In4GaAlN6 (space group Cm, #8), under uniaxial strain of -3.6% in the [100] direction
functional: r²SCAN
longest Ga–X distance (X = first-shell neighbor): 1.966 Å
average lateral strain: 1.084 %

ordered Mg0.75Zn0.25O (space group Pm-3m, #221), under uniaxial strain of -1.5% in the [111] direction
functional: PBE
average electron effective mass: 0.27 m₀

MoSSe, two-dimensional (2D) nanosheet, biaxial strain ε_∥ = +3%
functional: GFN1-xTB (tight binding)
energy relative to the unstrained structure: 17.16 meV atom⁻¹
avg. in-plane σ_2D (tension > 0): 2.736 N/m

PbSi5 (space group P3m1)
functional: PBE
density of states within about 0.2 eV of the Fermi energy: 0.151 states/eV per atom